DFT results

Formula & Space group & Functional & Formation energy from the elements [eV atom⁻¹] \\
\hline
Sb$_{5}$BP$_{6}$ & C2/m, monoclinic & AM05 & 0.3 \\